Computed values

| formula | space group | case | experimental value | method | remark | result |
|---|---|---|---|---|---|---|
| Hf2SSe3 | Pm | - | - | rev-vdW-DF2 | - | enthalpy of formation -1.44 eV/atom |
| Tl3AsSe3 | R3m | +2.25% uniaxial strain along [1-100], other dimensions held | unstrained Tl3AsSe3 (R3m): band gap 1.3 eV | TPSS | - | calculated E_gap 0.76 eV |
| Au2CdPbS3Te | Cm | - | - | PBEsol | - | average volume per atom 26.5 A^3/atom |
| AsAu2Cs | Cmcm | - | - | M06-HF | - | calculated E_gap 5.86 eV |
| B2Nb3 | P4/mbm | +3% strain along [110], no Poisson relaxation | - | PET-MAD-S 1.6 (machine-learned potential) | - | strain-induced change in total energy 12.65 meV per atom; uniaxial stress (tension positive) 10.25 GPa |
| Co3InSc2 | P63/mmc | - | - | PET-OMat-S (machine-learned potential) | doubtful: it relaxed to a cell whose proportions differ from the given one's by over 8% | enthalpy of formation -0.25 eV/atom |
| Ag3PtGa3Ge2 | P-62m | - | - | r2SCAN | doubtful | electronic DOS in a window of about ±0.2 eV centered on the Fermi energy 0.322 states/eV per atom |
| AlCo4GeMn2 | P4/mmm | - | - | r2SCAN | - | electronic DOS in a window of about ±0.2 eV centered on the Fermi energy 0.438 states/eV per atom; electron spin polarization in an energy window around E_F 61.31 %; largest on-site spin moment 3.105 μB |
| PuNTe | P4/nmm | +3% biaxial strain in the (001) plane | - | SevenNet-l3i5 (machine-learned potential) | - | strain-induced change in total energy 40.00 meV per atom; half-trace of the in-plane stress tensor (compression negative) 12.31 GPa |
| GdLa6Se8 | Fm-3m | - | - | r2SCAN | - | electron spin polarization in an energy window around E_F -8.10 %; G_H 34.11 GPa; modulus of elasticity (Hill average) 86.52 GPa; elastic modulus C11 150.1 GPa; elastic modulus C12 18.37 GPa; elastic modulus C44 21.24 GPa |
| B6CrTa4Zr | P2/m | - | - | WC | - | calculated E_gap 0.00 eV |
| HfO6SnZr | I4mm | - | - | MACE-MPA-0 (machine-learned potential) | - | lowest zone-center optical phonon frequency (negative if imaginary) 88.21 cm^-1 |
| Al6Si5 | R-3c | - | - | LDA | - | calculated direct gap E_g,dir 0.889 eV |
| CrTa2Se4 | C2/m | - | - | PET-OMat-S (machine-learned potential) | - | lowest zone-center optical phonon frequency (negative if imaginary) 83.26 cm^-1 |
| GaGeSbSe | P3m1 | - | - | BLYP+D3 | doubtful: it relaxed to a cell whose proportions differ from the given one's by over 8% | average electron effective mass 0.19 m_0 |
| LaPd3 | P63/mmc | - | - | LDA | - | electronic DOS in a window of about ±0.4 eV centered on the Fermi energy 0.438 states/eV per atom |
| AlInO3 | R3c | - | - | HSE06 | - | average electron effective mass 0.31 m_0 |
| B2BaGa2O7 | R32 | - | - | SCAN0 | - | calculated E_gap 6.72 eV |
| C5Nb2Si2Zr | P3m1 | P3m1 ordering, 40% unlike pairs | - | HSE06 | - | calculated E_gap 0.00 eV |
| PPt5Ti | P4/mmm | (001) plane strained biaxially by +1% | - | r2SCAN | - | a-axis lattice constant 3.976 Å; cell parameter along the c axis 6.805 Å; crystal density 16.28 g/cc; average nearest-neighbor distance 2.554 Å; d_min(Ti–first shell) 2.786 Å; d_max from Ti to its first coordination shell 2.811 Å |
| brookite O2Ti | - | +3.6% shear deformation between [001] and [100] | unstrained O2Ti (anatase, I41/amd): hole mass 0.8 m_e | GFN1-xTB (tight binding) | - | hole effective mass m_h* harmonically averaged over directions 2.950 m_0; strain-induced change in total energy 2.634 meV per atom; shear stress σ_s 2.424 GPa |
| Hf4ZrS9Se | P3m1 | - | - | HSE03 | - | calculated E_gap 0.98 eV |
| CoIr3 | I4/mmm | -2% [001] uniaxial strain | - | PBEsol | - | average transverse strain 0.670 % |
| P4SiSnZn2 | I-4 | - | - | PET-OMat-S (machine-learned potential) | - | B_0 73 GPa |